We ran BLYP on the (010) surface plane of PtPdIn (space group C2/m) (8.2 Å film) and found that its work function is 4.15 eV. We ran HSE on the (010) surface plane of Sb3Te2Se2 (space group C2/m) (10.7 Å film) (remark: doubtful) and found that its work function is 4.45 eV. When the (001) surface plane of Mn3Ni2 (space group P4/mmm) (7.6 Å film) is calculated with r2SCAN+rVV10, the work function is 4.07 eV. We ran BLYP on a (100) surface slab of Fe7Ni3 (about 13 Å thick ({110} on the underlying cubic axes), with Mn for the outermost Fe) and found that its work function is 3.42 eV. When a (001) film of TiSe2 (about 8 Å thick, with S for the outermost Se) is calculated with GGA-PBEsol, the work function is 5.52 eV. When the (100) surface plane of MoP2 (space group Cmc21) (4.7 Å film) is calculated with MS-PBEl, the work function is 4.22 eV. We ran MS-PBEl on the (110) surface plane of ScV2 (space group I4/mmm) (11.2 Å film) and found that its work function is 3.83 eV. When the (100) surface plane of TiNbSi4 (space group C2/m) (13.6 Å film) is calculated with r2SCAN+SOC, the work function is 4.33 eV. When the (010) surface plane of Ta2Mo2C3 (space group C2/m) (4.6 Å film) is calculated with r²SCAN, the work function is 4.12 eV. When the (10-11) surface of Ni2AuIn4 (space group R-3m) (7.2 Å film) is calculated with GGA-PBEsol, the work function is 4.11 eV. We ran v2-sregTM on the (100) surface of Co2NiAl5 (space group I4mm) (4.0 Å film) and found that its work function is 4.56 eV. When a (110) surface slab of Y2ZnIn (about 8 Å thick) is calculated with DFT-LDA, the work function is 3.95 eV. When the (10-10) surface of Sr2Ni3 (space group P-3m1) (10.5 Å film) is calculated with HSE (remark: doubtful: the cells may be in different spin or electronic states, so their differences needn't come from the stated change), the work function is 2.86 eV. When the (100) surface plane of Sc3Pd2 (space group P4/mbm) (10.9 Å film) is calculated with DFT-LDA, the work function is 3.87 eV. When the (101) surface plane of Ru4RhAl5 (space group P4/m) (10.8 Å film) is calculated with HSE, the work function is 4.24 eV. We ran MS-PBEl on the (001) surface plane of YbAu3 (space group Pmmn) (5.2 Å film) (remark: doubtful: the cells may differ in a second way, such as a distortion that only some of them made, so their differences needn't come from the stated change) and found that its work function is 4.50 eV.